crystal & case & method & remark & result \\
\hline
InGaZnO4 (amorphous, low density, 5.24 g/cm³) & H atom (neighbours In at 1.78 Å (which has 4 O), Zn at 1.88 Å (4 O); nearest O at 2.44 and 2.65 Å) at an O vacancy holding one H (charge 0; as H on metal; the missing O was bonded to 2 In and 2 Zn; nearest metals In at 2.0 Å, Zn at 2.2 Å, Zn at 2.2 Å, In at 2.2 Å and Ga at 2.7 Å) & HSE06 on r²SCAN geometries & a learned potential made the glass; it may ionize in a larger cell; this form is never the stable one in HSE06 & net s spin on the atom (in its PAW sphere) 0.005 electrons \\
amorphous Ga-Zn mixed oxide with a molar Ga-to-Zn ratio of 5:1 & Ga atom (neighbours O at 1.86, 1.92, 1.92, 2.04 and 2.13 Å; nearest metal Ga at 3.01 Å; 4.83 Å from the defect) at an O vacancy with two H 2.3 and 2.4 Å away (charge +1; as H2; the missing O was bonded to 3 Ga; the metals nearest to the vacant site are Ga at 1.7 Å, Ga at 2.6 Å, Ga at 2.8 Å, Ga at 2.9 Å and Ga at 3.4 Å) & DFT-r2SCAN & a learned potential made the glass; this form is never the stable one in HSE06 & net s spin on the atom (in its PAW sphere) 0.004 electrons; net p spin on the atom (in its PAW sphere) 0.002 electrons; net d spin on the atom (in its PAW sphere) 0.001 electrons \\
am-Ga2O3 & Ga atom (neighbours O at 1.83, 1.84, 1.85 and 1.92 Å; nearest metal Ga at 2.82 Å; 7.32 Å from the defect) at an O vacancy holding one H (charge 0; as H on metal; the missing O was bonded to 3 Ga; nearest metals Ga at 1.8 Å, Ga at 2.3 Å, Ga at 2.8 Å, Ga at 3.1 Å and Ga at 3.6 Å) & HSE06 on r²SCAN geometries & a learned potential made the glass; this form is never the stable one in HSE06 & net s spin on the atom (in its PAW sphere) 0.003 electrons; net p spin on the atom (in its PAW sphere) 0.002 electrons; net d spin on the atom (in its PAW sphere) 0.000 electrons \\
non-crystalline In–Ga–Zn oxide with [In]:[Ga]:[Zn] = 1:3:6 & Zn atom (neighbours O at 1.96, 1.98, 2.01, 2.08 and 2.28 Å; nearest metal Ga at 2.86 Å; 4.99 Å from the defect) at an O vacancy holding one H (charge 0; as H on metal; the missing O was bonded to 1 In, 1 Ga and 1 Zn; nearest metals Ga at 2.1 Å, Zn at 2.2 Å, In at 2.2 Å, Zn at 3.3 Å and Zn at 3.5 Å) & LAK on r²SCAN geometries & a learned potential made the glass; it may ionize in a larger cell; this form is never the stable one in HSE06 & net s spin on the atom (in its PAW sphere) 0.007 electrons; net p spin on the atom (in its PAW sphere) 0.003 electrons; net d spin on the atom (in its PAW sphere) 0.000 electrons \\
amorphous Ga-Zn mixed oxide with a molar Ga-to-Zn ratio of 2:1 & Ga atom (neighbours O at 1.80, 1.82, 1.86 and 1.88 Å; nearest metal Zn at 2.72 Å; 4.77 Å from the defect) at an O vacancy holding one H (charge 0; as H on metal; the missing O was bonded to 2 Ga and 2 Zn; nearest metals Ga at 1.8 Å, Ga at 2.0 Å, Zn at 2.1 Å, Zn at 2.7 Å and Zn at 2.8 Å) & HSE06 on r²SCAN geometries & a learned potential made the glass; this form is never the stable one in HSE06 & net s spin on the atom (in its PAW sphere) 0.003 electrons; net p spin on the atom (in its PAW sphere) 0.002 electrons; net d spin on the atom (in its PAW sphere) 0.001 electrons \\
amorphous Ga-Zn mixed oxide with a molar Ga-to-Zn ratio of 1:5 & O atom (neighbours Ga at 1.89 Å (which has 3 O), Zn at 1.94 Å (4 O), Zn at 2.08 Å (4 O), Zn at 2.18 Å (4 O); 3.07 Å from the defect) at an O vacancy holding one H (charge 0; as H on metal; the missing O was bonded to 2 Ga and 1 Zn; nearest metals Ga at 1.8 Å, Ga at 1.8 Å, Zn at 1.9 Å, Zn at 3.3 Å and Zn at 3.4 Å) & DFT-r2SCAN & a learned potential made the glass; it may ionize in a larger cell; this form is never the stable one in HSE06 & net s spin on the atom (in its PAW sphere) 0.007 electrons; net p spin on the atom (in its PAW sphere) 0.051 electrons \\
amorphous Ga-Zn mixed oxide with a molar Ga-to-Zn ratio of 1:1 & H atom (neighbours Zn at 1.67 Å (which has 3 O), Zn at 1.68 Å (3 O); nearest O at 2.52 and 2.65 Å) at an O vacancy holding one H (charge 0; as H on metal; the missing O was bonded to 1 Ga and 3 Zn; nearest metals Zn at 1.7 Å, Zn at 2.0 Å, Ga at 2.2 Å, Zn at 2.7 Å and Zn at 3.0 Å) & DFT-r2SCAN & a learned potential made the glass; it may ionize in a larger cell; this form is never the stable one in HSE06 & net s spin on the atom (in its PAW sphere) 0.007 electrons \\
amorphous In-Ga-Zn oxide (In:Ga:Zn = 2:3:1) & H atom (neighbours Ga at 1.62 Å (which has 3 O), In at 2.17 Å (5 O); nearest O at 2.66 and 2.78 Å) at an O vacancy holding one H (charge 0; as H on metal; the missing O was bonded to 1 In, 2 Ga and 1 Zn; nearest metals Ga at 1.8 Å, Ga at 2.2 Å, In at 2.4 Å, Zn at 2.9 Å and Ga at 3.6 Å) & DFT-r2SCAN & a learned potential made the glass; it may ionize in a larger cell; this form is never the stable one in HSE06 & net s spin on the atom (in its PAW sphere) 0.002 electrons \\
amorphous In-Ga oxide (In:Ga = 1:5) & In atom (neighbours O at 2.05, 2.09, 2.13, 2.18, 2.30 and 2.36 Å; nearest metal Ga at 2.99 Å; 2.71 Å from the defect) at an O vacancy with one H 3.1 Å away (charge 0; as a hydroxyl; the missing O was bonded to 1 In and 2 Ga; the metals nearest to the vacant site are Ga at 1.5 Å, Ga at 1.5 Å, Ga at 3.0 Å, In at 3.0 Å and In at 3.4 Å) & DFT-r2SCAN & a learned potential made the glass; this form is never the stable one in HSE06 & net s spin on the atom (in its PAW sphere) 0.002 electrons; net p spin on the atom (in its PAW sphere) 0.000 electrons; net d spin on the atom (in its PAW sphere) 0.001 electrons \\